Computed values

According to r2SCAN+rVV10, GaAlBi2 (I-42d) has an electric field gradient (EFG) Vzz at gallium nuclei of 0.04 ×10²¹ V/m², an EFG asymmetry parameter η at the Ga site of 0.00, an absolute value of eQV_zz/h at the gallium nucleus of 0.174 MHz, a highest ν_NQR(Ga) of 0.087 MHz, an electric field gradient (EFG) Vzz at aluminum nuclei of -0.01 ×10²¹ V/m² and an electric field gradient (EFG) Vzz at bismuth nuclei of -12.5 ×10²¹ V/m².

At the r2SCAN+U level, SrBiMn2O6 (I4mm, tetragonal) shows an electric field gradient (EFG) Vzz at strontium nuclei of 1.99 ×10²¹ V/m², an EFG asymmetry parameter η at the Sr site of 0.00, an absolute value of eQV_zz/h at the strontium nucleus of 14.7 MHz, a highest ν_NQR(Sr) of 2.45 MHz, an electric field gradient (EFG) Vzz at bismuth nuclei of -27.9 ×10²¹ V/m² and an EFG asymmetry parameter η at the Bi site of 0.00.